beta-FeP$_4$, $\mathrm{H_{i}}$; the study of a defect (r²SCAN, against HSE06's band edges); defect formation energy (DFE) with E$_F$ at the center of the band gap, under defect-favoring growth conditions 1.67 eV
Y4Al2O9 (P21/c), Cu on Al's site; the study of a defect (r²SCAN, against HSE06's band edges); defect formation energy (DFE) with E$_F$ at the center of the band gap, under defect-favoring growth conditions 0.73 eV
RbSr$_2$As$_5$ (Cmc2$_1$), $\mathrm{H_{i}}$; the study of a defect (r²SCAN+rVV10, against HSE06's band edges); defect formation energy (DFE) with E$_F$ at the center of the band gap, under defect-favoring growth conditions 1.24 eV
wolframite-type MgMoO4 (P2/c), interstitial Ga; the study of a defect (r²SCAN, against HSE06's band edges); defect formation energy (DFE) with E$_F$ at the center of the band gap, under defect-favoring growth conditions -0.66 eV; interstitial formation energy at mid-gap (elemental reference) -2.47 eV
Ge3Si (P-4m2), Mn on Si's site; the study of a defect (r²SCAN, against HSE06's band edges); defect formation energy (DFE) with E$_F$ at the center of the band gap, under defect-favoring growth conditions 1.80 eV; formation energy of the defect on its preferred site (Fermi level at midgap, most favourable chemical potentials) 1.80 eV
AgInS$_2$ (Pna2$_1$), $\mathrm{Pt_{In}}$; the study of a defect (r²SCAN, against HSE06's band edges); defect formation energy (DFE) with E$_F$ at the center of the band gap, under defect-favoring growth conditions 2.18 eV
In4Sn3O12 (P-1), interstitial Mg; the study of a defect (r²SCAN, against HSE06's band edges); defect formation energy (DFE) with E$_F$ at the center of the band gap, under defect-favoring growth conditions -1.64 eV; interstitial formation energy at mid-gap (elemental reference) -4.82 eV
MgZnSn$_2$As$_4$ (I$\bar{4}$), $\mathrm{Mn_{Sn}}$; the study of a defect (r²SCAN+rVV10, against HSE06's band edges); defect formation energy (DFE) with E$_F$ at the center of the band gap, under defect-favoring growth conditions 1.32 eV; formation energy of the defect on its preferred site (Fermi level at midgap, most favourable chemical potentials) 1.31 eV
Al$_4$GeO$_8$ (C2/m), $\mathrm{Zn_{i}}$; the study of a defect (r²SCAN, against HSE06's band edges); defect formation energy (DFE) with E$_F$ at the center of the band gap, under defect-favoring growth conditions 1.94 eV; interstitial formation energy at mid-gap (elemental reference) 0.98 eV
AgGeSiP$_3$ (Cm), $\mathrm{Ar_{i}}$; the study of a defect (r²SCAN, against HSE06's band edges); defect formation energy (DFE) with E$_F$ at the center of the band gap, under defect-favoring growth conditions 4.51 eV; interstitial formation energy at mid-gap (elemental reference) 4.51 eV
Be1 Hg1 Te2 (I-42d, #122), thallium atom occupying a mercury lattice site (TlHg); the study of a defect (r²SCAN+rVV10, against HSE06's band edges); defect formation energy (DFE) with E$_F$ at the center of the band gap, under defect-favoring growth conditions 0.96 eV
Hg$_3$ZnS$_4$ (P$\bar{4}$3m), $\mathrm{S_{i}}$; the study of a defect (r²SCAN+rVV10, against HSE06's band edges); defect formation energy (DFE) with E$_F$ at the center of the band gap, under defect-favoring growth conditions 1.36 eV; interstitial formation energy at mid-gap (elemental reference) 1.36 eV
Sr$_2$SnO$_4$ (Cmce), $\mathrm{Fe_{i}}$; the study of a defect (r²SCAN, against HSE06's band edges); defect formation energy (DFE) with E$_F$ at the center of the band gap, under defect-favoring growth conditions 1.71 eV; interstitial formation energy at mid-gap (elemental reference) 1.71 eV
Sn$_3$O$_4$ (P2$_1$/c), $\mathrm{W_{Sn}}$; the study of a defect (r²SCAN+rVV10, against HSE06's band edges); defect formation energy (DFE) with E$_F$ at the center of the band gap, under defect-favoring growth conditions 0.60 eV
alpha-BiNbO$_4$, $\mathrm{Cl_{i}}$; the study of a defect (r²SCAN, against HSE06's band edges); defect formation energy (DFE) with E$_F$ at the center of the band gap, under defect-favoring growth conditions 3.31 eV; interstitial formation energy at mid-gap (elemental reference) 2.11 eV
Ga7AlAs8 (F-43m), In on Al's site; the study of a defect (r²SCAN, against HSE06's band edges); defect formation energy (DFE) with E$_F$ at the center of the band gap, under defect-favoring growth conditions 0.17 eV; formation energy of the defect on its preferred site (Fermi level at midgap, most favourable chemical potentials) 0.17 eV
B1 BaO, $\mathrm{Li_{i}}$; the study of a defect (r²SCAN, against HSE06's band edges); defect formation energy (DFE) with E$_F$ at the center of the band gap, under defect-favoring growth conditions -0.09 eV; interstitial formation energy at mid-gap (elemental reference) -0.33 eV
LaSc$_3$Te$_6$ (P2$_1$/m), $\mathrm{Mg_{Sc}}$; the study of a defect (r²SCAN+rVV10, against HSE06's band edges); defect formation energy (DFE) with E$_F$ at the center of the band gap, under defect-favoring growth conditions 0.09 eV
BaMg2O3 (Immm), interstitial Li; the study of a defect (r²SCAN, against HSE06's band edges); defect formation energy (DFE) with E$_F$ at the center of the band gap, under defect-favoring growth conditions 0.63 eV; interstitial formation energy at mid-gap (elemental reference) 0.39 eV
SnS$_2$ (Fd$\bar{3}$m), $\mathrm{Lu_{Sn}}$; the study of a defect (r²SCAN, against HSE06's band edges); defect formation energy (DFE) with E$_F$ at the center of the band gap, under defect-favoring growth conditions 1.17 eV
tausonite (SrTiO$_3$), $\mathrm{Pb_{Ti}}$; the study of a defect (r²SCAN, against HSE06's band edges, with one trapped carrier's self-interaction removed); defect formation energy (DFE) with E$_F$ at the center of the band gap, under defect-favoring growth conditions 1.22 eV
orthorhombic CaZrO$_3$ (Pnma), $\mathrm{P_{i}}$; the study of a defect (r²SCAN, against HSE06's band edges); defect formation energy (DFE) with E$_F$ at the center of the band gap, under defect-favoring growth conditions 1.53 eV; interstitial formation energy at mid-gap (elemental reference) 1.42 eV
Zn$_2$Sn$_2$Sb$_3$As (C2), $\mathrm{Ga_{Sn}}$; the study of a defect (r²SCAN+rVV10, against HSE06's band edges); defect formation energy (DFE) with E$_F$ at the center of the band gap, under defect-favoring growth conditions 0.06 eV; formation energy of the defect on its preferred site (Fermi level at midgap, most favourable chemical potentials) 0.06 eV
MgSiO3 (Pbcn), Mg vacancy; the study of a defect (r²SCAN, against HSE06's band edges, with one trapped carrier's self-interaction removed); defect formation energy (DFE) with E$_F$ at the center of the band gap, under defect-favoring growth conditions 1.30 eV
Ca4Bi2O (I4/mmm), Ge on Bi's site; the study of a defect (r²SCAN+rVV10, against HSE06's band edges); defect formation energy (DFE) with E$_F$ at the center of the band gap, under defect-favoring growth conditions 0.14 eV
HfTiO4 (P-1), interstitial Na; the study of a defect (r²SCAN, against HSE06's band edges, with one trapped carrier's self-interaction removed); defect formation energy (DFE) with E$_F$ at the center of the band gap, under defect-favoring growth conditions 1.63 eV; formation energy of interstitial Na at mid-gap, referenced to elemental Na 0.19 eV
Ag$_2$CdSiS$_4$ (I$\bar{4}$2m), $\mathrm{Pd_{Ag}}$; the study of a defect (r²SCAN, against HSE06's band edges); defect formation energy (DFE) with E$_F$ at the center of the band gap, under defect-favoring growth conditions 1.12 eV
InGa$_2$As$_3$ (Cc), $\mathrm{Hg_{In}}$; the study of a defect (r²SCAN+rVV10, against HSE06's band edges); defect formation energy (DFE) with E$_F$ at the center of the band gap, under defect-favoring growth conditions 0.51 eV; formation energy of the defect on its preferred site (Fermi level at midgap, most favourable chemical potentials) 0.51 eV
Al$_2$BiP (I$\bar{4}$2d), $\mathrm{H_{i}}$; the study of a defect (r²SCAN+rVV10, against HSE06's band edges); defect formation energy (DFE) with E$_F$ at the center of the band gap, under defect-favoring growth conditions 1.33 eV
YSc$_3$O$_6$ (P2$_1$/m), $\mathrm{O_{i}}$; the study of a defect (r²SCAN, against HSE06's band edges); defect formation energy (DFE) with E$_F$ at the center of the band gap, under defect-favoring growth conditions 2.71 eV; interstitial formation energy at mid-gap (elemental reference) 1.61 eV
imiterite (Ag$_2$HgS$_2$), $\mathrm{H_{i}}$; the study of a defect (r²SCAN, against HSE06's band edges); defect formation energy (DFE) with E$_F$ at the center of the band gap, under defect-favoring growth conditions 0.65 eV
SrAl$_2$O$_4$ (P2$_1$), $\mathrm{Zn_{i}}$; the study of a defect (r²SCAN, against HSE06's band edges); defect formation energy (DFE) with E$_F$ at the center of the band gap, under defect-favoring growth conditions 0.90 eV; interstitial formation energy at mid-gap (elemental reference) 0.90 eV